Crystal	Method	Remark	Log10 of the binding constant at 25 °C
complexation equilibrium [InCl(H2O)5]²⁺ + Cl⁻ ⇌ [InCl2(H2O)4]⁺ + H2O in water	PBE0-D3(BJ)/SMD//B3LYP-D4 with no outer waters	the same calculation in ωB97M-V/SMD missed its lab check; the method's mean absolute error on like measurements is 8.8 log units	13.0